First-principles data

* ordered Hf0.75Ti0.25 in Imm2, No. 44: WC (remark: doubtful: it includes the strain energy of another functional's geometry) ΔH_mix from the P63/mmc end members Hf and Ti 29.58 meV atom⁻¹
* ordered Hf0.5Ti0.5 in C2/m, No. 12: PET-MAD-S 1.6 (machine-learned potential) ΔH_mix from the P63/mmc end members Hf and Ti 44.28 meV atom⁻¹
* HfTi3 in Imm2: WC (remark: doubtful: it includes the strain energy of another functional's geometry) ΔH_mix from the P63/mmc end members Hf and Ti 35.26 meV atom⁻¹